Calculated properties

substitutional gallium (Ga_Hf) near the interface in an amorphous HfO$_2$-on-In$_3$GaZn$_2$O$_8$ stack, both layers amorphous, 5.8 Å into the amorphous HfO2 from interface 1, at a site bonded to 6 O, Fermi level at the VBM of amorphous In3GaZn2O8, against α-Ga and hcp Hf by r²SCAN (remark: one site in one model; not checked against measurements) -> E$_{form}$(q = +1) 7.20 eV, E$_{form}$(q = 0) 7.50 eV, E$_{form}$(q = -1) 7.15 eV
amorphous InGaZnO_x (In/Ga/Zn molar ratio 1/1/2), In atom (bonded to 5 O; 3.77 Å from the defect) at interstitial H (charge +1; as a hydroxyl; nearest metals In at 2.7 Å, In at 2.8 Å, Zn at 2.9 Å, Zn at 2.9 Å and Ga at 3.1 Å) by LAK on r2SCAN geometries (remark: such values missed their lab check, which had only other elements; a learned potential made the glass) -> ¹¹⁵In NMR quadrupolar coupling parameter C_Q 140 MHz